Simulation summary

crystal	space group	case	theory	remark	result	experimental value
orthorhombic RuCo₂Pt₂Al₅	#38	-	PBEsol+DMFT	-	maximum PM-phase persistent d-shell moment 0.233 Bohr magnetons; highest instantaneous on-site magnetic moment of the d electrons 1.354 Bohr magnetons; effective mass enhancement 1.312	-
hexagonal CoNi	#187	-	LDA	-	mean density of states in a window of roughly ±0.2 eV centred on EF 1.083 states/eV per atom; mean Fermi velocity ⟨vF⟩ 2.992 10⁵ m/s; degree of spin polarisation around EF -70.68 %; highest spin moment of any atom 1.598 Bohr magnetons	CoNi (Fm-3m): ordered moment 1.8 μB (for Co, neutron diffraction)
rhombohedral CrWN₂(112̄0)	#160	7.1 Å film	HSE06	not the ground state	vacuum work function 4.32 eV	-
rhombohedral CaMgP₂Se₆	#146	-	r2SCAN+D3(BJ)	-	electron band mass 0.68 mₑ	-
hexagonal HfZr₂TiN₄	#187	-	HISS	-	mean density of states in a window of roughly ±0.2 eV centred on EF 0.232 states/eV per atom	-
rhombohedral Hf₃N₂(101̄1)	#167	4.6 Å film	MS-PBEl	-	mean density of states in a window of roughly ±0.2 eV centred on EF 0.488 states/eV per atom	-
Rh2Ni5Al7	P2/m	neutral Ni-on-Al antisite (site 4 of 4), 28-atom cell	r2SCAN	-	mean outward relaxation of the nearest neighbours around the defect 0.004 Å; largest atomic shift in the host crystal 0.044 Å	-
trigonal Ba₃ScSn₂O₉	#164	sulfur replacing oxygen (next to 2 Sn), 1 in 18	HSE06	-	mean density of states in a window of roughly ±0.4 eV centred on EF 0.436 states/eV per atom	-